Simulation summary

Calculations on rhombohedral terbium formate (Tb(HCO₂)₃) in R3m with r²SCAN yield a strongest Raman line of 3063 cm-1, a strongest Raman line percent of area of 27, a strongest Raman line efficiency of 99 ×10⁻⁹ per cm per sr, a total Raman efficiency of 370 ×10⁻⁹ per cm per sr and a mean electronic permittivity of 2.97.
Calculations on perovskite yttrium scandate with r²SCAN yield a highest phonon frequency of 705 cm-1, a highest longitudinal phonon frequency at gamma of 705 cm-1, a mean phonon frequency of 340 cm-1, a Debye temperature of the mean phonon frequency of 651 K, a widest phonon gap of 28 cm-1 and a zero point energy of 63.1 meV/atom.
With r2SCAN+rVV10 and r2SCAN, we obtain for orthorhombic lead formate (C₂H₂O₄Pb) in P2₁2₁2₁ a strongest Raman line of 2958 cm-1, a strongest Raman line percent of area of 8, a strongest Raman line efficiency of 65 ×10⁻⁹ per cm per sr, a total Raman efficiency of 800 ×10⁻⁹ per cm per sr and a mean electronic permittivity of 3.37.
With r2SCAN+rVV10, we obtain for orthorhombic palladium phosphide sulfide (PdPS) in Pbcn a rms displacement at 298 K (Pd, a) of 0.109 Å, a rms displacement at 298 K (Pd, b) of 0.067 Å, a rms displacement at 298 K (Pd, c) of 0.065 Å, a rms displacement at 298 K (P, a) of 0.102 Å, a rms displacement at 298 K (P, b) of 0.069 Å and a rms displacement at 298 K (P, c) of 0.067 Å.